DFT results

crystal & case & theory & remark & result \\
\hline
alpha-quartz silica & boron incorporated on the silicon sublattice paired with nitrogen incorporated on the oxygen sublattice, charge +1, C1 symmetry, local vibrational mode: the highest of 3 & DFT (r2SCAN) & its lab check passed, but had no case like this & vibrational frequency in the harmonic approximation 1508 cm-1; harmonic vibrational frequency with the defect's ¹¹B replaced by ¹⁰B 1556 cm-1 \\
bare Si(001)-2×1 & band of the Si-H stretch of SiH2 bonded to Cl and Si (2 modes per cell) at the reacting site after the step SiH3Cl(g) → SiH2Cl* + H* (at the two atoms of one dimer (bare Si and bare Si)), 2.4 nm² cell & DFT (PBEsol) & the product may have lower forms & intensity-weighted band center in the harmonic approximation 2137 cm-1 \\